[GGA-PBE] SnPt2Li (P63/mmc): average DOS within approximately ±0.2 eV of the Fermi level = 0.400 states/eV per atom
[r²SCAN] SnCs4Te4 (P-43m) (remark: doubtful: it includes the strain energy of another functional's geometry): formation enthalpy = -1.01 eV per atom
[GGA-PBEsol] IrTiO4 (Cmmm), (100) slab, 6.4 Å film: average nearest-neighbour interatomic distance = 1.900 Å, slab thickness d between the centres of the outermost atoms = 5.694 Å, closest atom–atom distance = 1.843 Å
[HSE] TiO2 (titanium(IV) oxide) (P3121): computed minimum direct energy gap = 5.157 eV; vs lab value: TiO2 (anatase, I41/amd): smallest direct gap 3.5 eV